Calculated properties

Within the relaxation of a second structure type (r2SCAN), CeSb (space group Fm-3m) is found to have a DFT bandgap difference (zinc blende minus original structure) of 0.84 eV and a relative change in volume on going to the zincblende phase of 35.9 %.